DFT results

formula & system & theory & remark & result \\
\hline
amorphous oxide of Ga and Zn in the atomic ratio 5:1 & O atom (bonded to 3 Ga at 1.83 to 1.99 Å), defect-free, quenched sample 6 & r2SCAN with semicore states & such values missed their lab check; a learned potential made the glass & NQCC C_Q for ¹⁷O 5.82 MHz \\
amorphous oxide of In and Ga in the atomic ratio 1:2 & O atom (bonded to 1 In and 2 Ga at 1.84 to 2.09 Å), defect-free, quenched sample 5 & r2SCAN with semicore states & such values missed their lab check; a learned potential made the glass & NQCC C_Q for ¹⁷O 5.43 MHz \\
amorphous oxide of Ga and Zn in the atomic ratio 2:1 & O atom (bonded to 2 Ga and 1 Zn at 1.83 to 2.02 Å), defect-free, quenched sample 4 & LAK on r2SCAN geometries & such values missed their lab check; a learned potential made the glass & NQCC C_Q for ¹⁷O 4.83 MHz \\
amorphous indium gallium zinc oxide with an atomic ratio of In:Ga:Zn = 3:2:1 & O atom (bonded to 3 In and 1 Ga; 3.71 Å from the defect) at an O vacancy holding one H (charge -1; as H on metal; the missing O was bonded to 1 In, 2 Ga and 1 Zn; nearest metals Ga at 1.8 Å, In at 1.9 Å, Ga at 2.3 Å, Zn at 2.3 Å and Ga at 3.5 Å) & HSE06 on r2SCAN geometries & such values missed their lab check; a learned potential made the glass; metals trap two of the electrons, and in HSE06 such forms are almost never as stable as charge +1; the sign means little, as η is near 1 & NQCC C_Q for ¹⁷O -1.62 MHz \\
amorphous-phase Ga$_2$O$_3$ & O atom (bonded to 3 Ga; 3.47 Å from the defect) at an O vacancy holding one H (charge +1; as H on metal; the missing O was bonded to 3 Ga; nearest metals Ga at 1.8 Å, Ga at 2.1 Å, Ga at 2.4 Å, Ga at 3.2 Å and Ga at 3.5 Å) & LAK on r2SCAN geometries & such values missed their lab check; a learned potential made the glass & NQCC C_Q for ¹⁷O 4.26 MHz \\
amorphous indium gallium zinc oxide with an atomic ratio of In:Ga:Zn = 1:3:6 & O atom (bonded to 2 Ga and 1 Zn at 1.84 to 2.16 Å), defect-free, quenched sample 5 & r2SCAN with semicore states & such values missed their lab check; a learned potential made the glass; the sign means little, as η is near 1 & NQCC C_Q for ¹⁷O 4.44 MHz \\
amorphous In-Ga-Zn oxide (In:Ga:Zn = 1:4:1) & O atom (bonded to 2 Ga and 1 Zn; 3.42 Å from the defect) at an O vacancy holding two H (charge 0; as two H on metals; the missing O was bonded to 2 Ga and 1 Zn; nearest metals Ga at 1.8 Å, Ga at 2.4 Å, Zn at 2.6 Å, Ga at 3.0 Å and Ga at 3.6 Å) & LAK on r2SCAN geometries & such values missed their lab check; a learned potential made the glass; includes a lasting rearrangement of the glass & NQCC C_Q for ¹⁷O 4.77 MHz \\
amorphous oxide of In and Zn in the atomic ratio 1:2 & O atom (bonded to 4 Zn; 3.09 Å from the defect) at an O vacancy (charge 0; the missing O was bonded to 1 In and 3 Zn; nearest metals Zn at 1.6 Å, In at 1.6 Å, Zn at 2.2 Å, Zn at 2.8 Å and In at 3.3 Å) & r2SCAN & such values missed their lab check; a learned potential made the glass; it may ionize in a larger cell & NQCC C_Q for ¹⁷O 1.33 MHz; asymmetry parameter η of the electric field gradient tensor 0.75 \\
amorphous indium gallium zinc oxide with an atomic ratio of In:Ga:Zn = 2:1:3 & O atom (bonded to 2 In, 1 Ga and 1 Zn; to 1 In, 1 Ga and 1 Zn without the defect; 3.89 Å from the defect) at interstitial H (charge -1; as a hydroxyl; nearest metals Zn at 2.4 Å, Zn at 2.5 Å, Ga at 2.5 Å, In at 2.8 Å and Ga at 3.0 Å) & LAK on r2SCAN geometries & such values missed their lab check; a learned potential made the glass; metals trap two of the electrons, and in HSE06 such forms are almost never as stable as charge +1; includes a lasting rearrangement of the glass & NQCC C_Q for ¹⁷O 2.29 MHz \\
amorphous indium gallium zinc oxide with an atomic ratio of In:Ga:Zn = 2:3:1 & O atom (bonded to 3 In and 1 Zn; 2.65 Å from the defect) at an O vacancy with one H 3.4 Å away (charge -1; as H on metal; the missing O was bonded to 2 In, 1 Ga and 1 Zn; the metals nearest to the vacant site are In at 1.5 Å, In at 1.8 Å, In at 2.6 Å, In at 2.8 Å and Ga at 3.4 Å) & LAK on r2SCAN geometries & such values missed their lab check; a learned potential made the glass; metals trap two of the electrons, and in HSE06 such forms are almost never as stable as charge +1 & NQCC C_Q for ¹⁷O -3.03 MHz \\
amorphous oxide of In and Zn in the atomic ratio 2:1 & O atom (bonded to 3 In and 1 Zn; 3.62 Å from the defect) at an O vacancy (charge 0; the missing O was bonded to 3 In; nearest metals In at 1.9 Å, In at 2.0 Å, In at 2.5 Å, Zn at 3.0 Å and Zn at 3.1 Å) & r2SCAN & such values missed their lab check; a learned potential made the glass & NQCC C_Q for ¹⁷O 3.76 MHz; asymmetry parameter η of the electric field gradient tensor 0.70 \\
amorphous In-Ga-Zn oxide (In:Ga:Zn = 3:1:1) & O atom (bonded to 3 In and 1 Zn; to 3 In without the defect; 3.39 Å from the defect) at interstitial H (charge +1; as a hydroxyl; nearest metals In at 2.6 Å, Ga at 2.7 Å, In at 2.7 Å, In at 2.8 Å and In at 2.8 Å) & LAK on r2SCAN geometries & such values missed their lab check; a learned potential made the glass & NQCC C_Q for ¹⁷O -2.54 MHz \\